Computed values

Formula & Space group & Case & Method & Result \\
\hline
VW & Fd-3m, #227 & (111) biaxial strain, ε_∥ = +1.5%, ε_⊥ = 0 & r²SCAN+SOC & density of states within about 0.2 eV of the Fermi level 0.966 states/eV per atom; mean Fermi velocity 4.713 10⁵ m/s; energy relative to the unstrained cell 10.92 meV/atom; mean in-plane stress, positive in tension 7.663 GPa \\
PtNi5 & P-6m2 & -0.75% biaxial strain in the (0001) plane & DFT-r2SCAN & density of states within about 0.2 eV of the Fermi level 1.344 states/eV per atom; spin polarisation near the Fermi level -77.63 %; largest spin moment on one atom 0.867 μB; energy relative to the unstrained cell 1.667 meV/atom; mean in-plane stress, positive in tension -3.315 GPa \\